{"compound": "Ag2 Cl6 Mn1 Na1", "space_group": "P1, no. 1", "method": "r2SCAN+U", "calculated electronic band gap [eV]": 0.00}
{"compound": "silver oxide", "space_group": "Cmcm, no. 63", "method": "HSE", "calculated electronic band gap [eV]": 0.86, "measured": "Ag2O (Pn-3m): band gap 1.2 eV"}
{"compound": "Au1 O1 Se1 Y1", "space_group": "P4/nmm, no. 129", "method": "HSE", "calculated electronic band gap [eV]": 1.30}
{"compound": "Cu2Cr2O7", "space_group": "C2/c", "method": "HSE", "calculated electronic band gap [eV]": 1.38}
{"compound": "RbNa2Cd2F7", "space_group": "I4/mmm", "method": "HSE", "calculated electronic band gap [eV]": 5.39}
{"compound": "Bi1 Br6 In1 Tl2", "space_group": "R3, no. 146", "method": "HSE", "calculated electronic band gap [eV]": 2.53}
{"compound": "Cl9 Mn2 Sr1 Tl3", "space_group": "P-3m1, no. 164", "method": "HSE", "calculated electronic band gap [eV]": 4.72}
{"compound": "KCoTaS3", "space_group": "P21/m", "method": "HSE", "calculated electronic band gap [eV]": 0.07}